Calculated properties

We ran ωB97M-V//ωB97X-D3(BJ) on the gas-phase dissociation Re(O)Me⁺ → ReO + CH3⁺ (remark: not checked against measurements; a ground state's spin is unsure; lacks the spin-orbit correction) and found that its energy change on dissociation at 0 K is 4.71 eV.